1. tetragonal Al3 As2 P1 (#119): DFT-LDA bulk modulus 79 GPa
2. rhombohedral Mo1 N1 Ti1 (#160): SevenNet-0 (machine-learned potential) bulk modulus 261 GPa